First-principles data

Ba2Sr3Pd (space group C2/m); HSE; cell volume per atom 52.0 Å3/atom
trigonal Ba2CaS3 (space group P-3m1); GGA-PBEsol; cell volume per atom 28.4 Å3/atom